Simulation summary

| Crystal | Symmetry | Method | Remark | Result |
|---|---|---|---|---|
| Sc2Co3RuSi4 | P-4m2, no. 115 | DFT (r2SCAN) | - | atomic volume 14.0 Å^3/atom |
| LaAcNiGaO6 | Cm, no. 8 | r²SCAN+U | - | computed energy band gap 0.09 eV |
| Mg3NiO4 | P4/mmm, no. 123 | r²SCAN+U | - | E_form -2.60 eV/atom |
| GdFeNi4Si3 | P4/mmm, no. 123 | DFT (r2SCAN) | - | E_form -0.62 eV/atom |
| FeCoSi | Pnma, no. 62 | DFT (r2SCAN) | - | magnetic moment 1.14 μB per atom |
| NbMn6Al2Ge4 | P6/mmm, no. 191 | DFT (r2SCAN) | - | density 6.95 g/cm³; formation energy with respect to competing phases 88 meV/atom; E_coh per atom 3.91 eV/atom; DOS at EF 0.42 per eV per atom |
| BaNiF4 | R3m, no. 160 | DFT (r2SCAN) | - | E_form -3.21 eV/atom |
| Gd2MgCu | Fm-3m, no. 225 | DFT-PBE | - | density 6.74 g/cm³; formation energy with respect to competing phases 105 meV/atom; E_coh per atom 3.17 eV/atom; DOS at EF 0.98 per eV per atom |
| Sr2CoMoO6 | C2/m | PBE+U | - | computed energy band gap 1.64 eV |
| BaCo(CO3)2 | R-3, no. 148 | DFT (r2SCAN) | - | max. atomic moment 2.59 μB; net magnetization 0.00 T |
| BaSc(BO3)(CO3) | P21/m | DFT (r2SCAN) | - | shear elastic modulus 42 GPa; modulus of elasticity 109 GPa |
| KCu3O4 | P4/mmm, no. 123 | a study of an altermagnet's splitting in HSE06 (with r²SCAN's k-mesh correction) | from a coarse k-mesh | average altermagnetic spin splitting (HSE06) 0.091 eV |